Computed values

zinc blende BeO with Zn on 16.7% of the cation sites, stress-free, one quasi-random Be40Zn8O48 cell by r2SCAN+rVV10 → effective coordination number of Be 4.0, mean bond distance of Be to its bonded neighbours 1.659 Å, effective coordination number of Zn 4.0, mean bond distance of Zn to its bonded neighbours 1.908 Å, effective coordination number of O 3.7, mean bond distance of O to its bonded neighbours 1.673 Å